- TlGa₃S₄ in I422, no. 97: PBEsol highest zone-centre vibration of the computed cell 375.1 cm⁻¹
- La2Ni4AuSb3 in P-4m2, neutral Ni vacancy (site 1 of 3), 30-atom cell: PBEsol density of states within about 0.4 eV of the Fermi level 0.593 states/eV per atom